Simulation summary

## AlCl3 + CH3 → AlCl2 + CH3Cl (abstraction, gas phase)
ωB97X-D3(BJ) results
Hirshfeld charge q(Al) in the first product: 0.41 e
newly formed C–Cl bond distance in product 2: 1.77 angstrom
Mayer bond order (MBO) of the newly formed C–Cl bond in the second product: 0.97
q_Hirshfeld(C) in product 2: -0.08 e

## Al(C2H5)3 + OH → Al(CH3CH)(C2H5)2 + H2O (abstraction, gas phase)
ωB97X-D3(BJ) results
Hirshfeld charge q(Al) in the first product: 0.53 e
newly formed O–H bond distance in product 2: 0.96 angstrom
Mayer bond order (MBO) of the newly formed O–H bond in the second product: 1.00
q_Hirshfeld(O) in product 2: -0.33 e